| Formula | Space group | Theory | Remark | Maximum zone-center phonon frequency (no LO-TO splitting) [cm^-1] |
|---|---|---|---|---|
| CdZnO₂ | P3m1, #156 | r2SCAN meta-GGA | without LO-TO splitting | 548 |
| alpha-Ba₂ZrF₈ | - | r2SCAN meta-GGA | without LO-TO splitting | 529 |
| K₂Sn₂Si₂O₇ | P3̄m1, #164 | r2SCAN meta-GGA | without LO-TO splitting | 1065 |
| Ag₂HgGeTe₂Se₂ | Fmm2, #42 | r2SCAN+rVV10 | has imaginary modes; without LO-TO splitting | 246 |
| Na₄PbGe₂S₆ | C2, #5 | r2SCAN meta-GGA | without LO-TO splitting | 397 |
| tetragonal strontium nickel molybdate | - | r2SCAN+U | without LO-TO splitting | 819 |
| MgCrF₄ | C2/c, #15 | r2SCAN+U | without LO-TO splitting | 521 |
| Rb3KS2 | P-4m2 | r2SCAN+rVV10 | without LO-TO splitting | 187 |
| PdPtF₆ | R3̄, #148 | r2SCAN meta-GGA | without LO-TO splitting | 568 |
| Ag₂MnAlSe₄ | I4̄, #82 | r2SCAN+rVV10 | without LO-TO splitting | 348 |
| HoPS | Pnma, #62 | r2SCAN meta-GGA | without LO-TO splitting | 415 |
| SrSn(AsO₄)₂ | C2/m, #12 | r2SCAN meta-GGA | has imaginary modes; without LO-TO splitting | 933 |